| Formula | System | Theory | Remark | Result |
|---|---|---|---|---|
| C_O-H complex near the a-SiO₂/a-InGaZnO₄ interface | distance from interface 2 into the amorphous InGaZnO₄: 2.2 Å | HISS | one site in one model; one charge is only metastable; the glass itself may hold the carrier; includes a wider rearrangement of the stack; an unsure charge correction; the same calculation in HSE06 missed its lab check | transition level above valence band of amorphous InGaZnO4 (+3/+2) 3.65 eV |
| gaseous TiI | name: titanium monoiodide | binary-encounter-Bethe (BEB) theory on G0W0 levels//ωB97X-D3(BJ) | not checked against measurements | electron-impact ionization rate coefficient (Maxwellian electrons, kT = 2 eV) 1.3e-15 m³/s; electron-impact ionization rate coefficient (Maxwellian electrons, kT = 3 eV) 7.2e-15 m³/s; electron-impact ionization rate coefficient (Maxwellian electrons, kT = 5 eV) 3.2e-14 m³/s; electron-impact ionization rate coefficient (Maxwellian electrons, kT = 10 eV) 1.1e-13 m³/s |
| amorphous In-Zn mixed oxide with a molar In-to-Zn ratio of 1:5 | O atom (bonded to 4 Zn; 3.96 Å from the defect) at interstitial H (charge +1; as a hydroxyl; nearest metals Zn at 2.2 Å, Zn at 2.4 Å, Zn at 2.6 Å, Zn at 2.7 Å and In at 2.8 Å) | r2SCAN | not checked against measurements; a learned potential made the glass; without the cell's charged background, about 0.2 eV higher per unit of positive charge; with the core hole its sign may differ | initial-state O 1s binding-energy shift (relative to its element's mean in the defect-free film) 0.15 eV; initial-state O 1s binding-energy shift (relative to the same atom without the defect) 0.09 eV |
| low quartz (SiO₂) | Tc dopant on a Si site, charge 0, spin 1/2, about C2 symmetry, nucleus: O with 1 Si at 1.62 Å and 1 Tc at 1.86 Å, 1.86 Å from the atom with the most spin, mean of 2 alike | HSE06 | the ground state is unsure | isotropic ¹⁷O hyperfine coupling a -4.75 MHz; axial ¹⁷O hyperfine coupling b (A∥ = a + 2b) -10.7 MHz; quadrupole coupling eQVzz/h of ¹⁷O -5.08 MHz; field-gradient asymmetry η 0.45; net spin on the atom (in its Voronoi cell) 0.054 electrons; net s spin on the atom (in its PAW sphere) 0.001 electrons |
| amorphous In-Zn mixed oxide with a molar In-to-Zn ratio of 1:2 | O atom (bonded to 1 In and 3 Zn; 2.72 Å from the defect) at an O vacancy holding two H (charge 0; as two H on metals; the missing O was bonded to 1 In and 3 Zn; nearest metals Zn at 1.9 Å, Zn at 2.0 Å, In at 2.1 Å, Zn at 2.7 Å and Zn at 2.9 Å) | HSE06 on r²SCAN geometries | such values missed their lab check; a learned potential made the glass | quadrupole coupling C_Q of ¹⁷O -3.35 MHz |
| amorphous InGaZnO_x (In/Ga/Zn molar ratio 1/4/1) | O atom (neighbours Ga at 1.80 Å (which has 4 O), Ga at 2.00 Å (5 O), In at 2.15 Å (6 O); 3.67 Å from the defect) at an O vacancy holding one H (charge -1; as H on metal; the missing O was bonded to 1 In, 2 Ga and 1 Zn; nearest metals Ga at 1.7 Å, Zn at 2.1 Å, In at 2.3 Å, Ga at 2.6 Å and Ga at 3.4 Å) | LAK ΔSCF on r²SCAN geometries | not checked against measurements; a learned potential made the glass; metals trap two of the electrons, and in HSE06 such forms are almost never as stable as charge +1; includes a lasting rearrangement of the glass; without the cell's charged background, about 0.2 eV higher per unit of positive charge | core-level O 1s binding-energy shift (relative to its element's mean in the defect-free film) -0.51 eV |
| amorphous InGaZnO_x (In/Ga/Zn molar ratio 2/1/3) | Zn atom (bonded to 5 O; 3.30 Å from the defect) at an O vacancy (charge +2; the missing O was bonded to 2 In and 1 Zn; nearest metals In at 2.3 Å, In at 2.5 Å, Zn at 2.8 Å, Ga at 2.9 Å and Ga at 3.0 Å) | LAK on r²SCAN geometries | such values missed their lab check; a learned potential made the glass | quadrupole coupling C_Q of ⁶⁷Zn 36.0 MHz |
| lithium and zirconium co-doped zinc blende GaN, 12.5 at.% Li and 25 at.% Zr on the cation sublattice | cell and ions relaxed to zero stress, single Ga₃₀Zr₁₂Li₆N₄₈ SQS cell | HSE06 on r²SCAN+rVV10 geometries | not checked against measurements | highest filled level relative to the wurtzite phase's (aligned at the anions) 0.57 eV; lowest empty level relative to the wurtzite phase's (aligned at the anions) -0.23 eV |